Calculated properties

1. Mn substituted on the Co site at the CoSi2 (fluorite) Σ5 (310)[001] symmetric tilt boundary, solute coverage 1.12 atoms/nm²: RPBE (remark: not checked against measurements; a lower structure may exist) lowest segregation energy relative to the same kind of site in bulk CoSi2 (negative if bound) -1.06 eV